## Hf4AgCu (P4/mmm)
BLYP results
calculated Eg: 0.00 eV

## Sc3AlC (P6_3/mmc), on the lattice of Sc3AlO
HSE06 results
calculated Eg: 0.00 eV